DFT results

DD-r²SCAN gives a B-for-Si substitution complexed with a Si-site vacancy ($\mathrm{B_{Si}}$–$\mathrm{V_{Si}}$) in 4H-silicon carbide (lowest-energy structure taken separately for each charge) (remark: the spin is unsure; not checked against measurements) a relaxation volume (charge -1, Fermi level at the valence band top) of -2.6 Å³, a relaxation volume (charge -1, Fermi level at the conduction band bottom) of -3.1 Å³, a slope of the formation energy with tensile biaxial strain in the (001) plane (charge -1, Fermi level at the valence band top) of 95 meV/%, a slope of the formation energy with tensile strain under uniaxial stress along [100] (charge -1, Fermi level at the valence band top, minimum over orientations) of -1 meV/% and a slope of the formation energy with tensile strain under uniaxial stress along [100] (charge -1, Fermi level at the valence band top, maximum over orientations) of 65 meV/%.